Simulation summary

When Ge13 La3 Sr4 (space group Cmcm, no. 63) is calculated with r²SCAN, the volume is 25.2 Å³ per atom.
We ran r2SCAN+rVV10 on Hf2Be2PbTe2 (space group Cmmm) and found that its bulk modulus B is 67 GPa.
We ran r²SCAN on Ni6In4SnBi3 (space group R3m) and found that its ΔEf is -0.12 eV atom⁻¹.
When Mg11Hg4SnTe16 (space group C222) (no spin) is calculated with HSEsol, the mass density is 4.94 g/cm3.
We ran r²SCAN on Bi1 Nb4 Ta19 Tl1 (space group P4mm, no. 99) and found that its ΔEf is 0.02 eV atom⁻¹.
When La5 Sn3 (space group P63/mcm, no. 193) is calculated with r²SCAN, the maximum local moment m_max is 0.33 μ_B, the μ_0M_s is 0.12 T, the abs((N_↑ − N_↓)/(N_↑ + N_↓)) at EF is 63 % and the energy gain of the FM state over the most stable alternative spin configuration is 12 meV per magnetic atom.
When Hg8ZnTe9 (space group C2) is calculated with r2SCAN+rVV10, the magnetization M is 0.00 Bohr magnetons per atom.
When Ac1 Ba1 Cu4 (space group C2/m, no. 12) is calculated with r²SCAN, the ΔEf is -0.07 eV atom⁻¹.
When the (041) Ge1 Sn2 Y1 surface (space group Cmcm, no. 63) is calculated with r²SCAN, the surface formation energy is 0.70 J/m^2.
When the (001) Br8 Cl6 H8 N2 S20 Th1 W6 surface (space group P-1, no. 2) is calculated with band alignment (HSE06, as a correction to r2SCAN+rVV10), the energy difference EC − E(H⁺/H₂) at pH 7 (HSE06, vacuum scale) is 1.75 eV, the VBM offset below the O₂/H₂O redox level at pH 7 (HSE06) is 0.05 eV and the HSE06 limiting driving force for water splitting at pH 7 on the most stable surface is 0.05 eV.
We ran r²SCAN on C6 Ge1 Li2 Zn1 (space group P-6m2, no. 187) and found that its mass density is 2.82 g/cm3, its cohesive energy Ec is 5.52 eV atom⁻¹ and its density of states at the Fermi energy is 0.09 per eV per atom.
We ran r2SCANh on a neutral vacant O site (VO) in ordered Ga0.5Al1.5O3 (space group Ia-3, no. 206) (O-rich) and found that its ΔEf is 6.37 eV.